Simulation summary

Cu8Mg4Ge4Te15Cl (Cm), (101) surface | PBEsol | γ_surf 0.33 J m-2
tetragonal CuZr4P (P4/mcc), (102) surface plane | r2SCAN | γ_surf 1.92 J m-2
ullmannite-type IrSbSe, (211) surface plane | r2SCAN (remark: may be polar) | γ_surf 1.46 J m-2
rhombohedral Cd2Mg2KAs3 (R-3m), (0001) surface plane | r2SCAN (remark: may be polar) | γ_surf 0.60 J m-2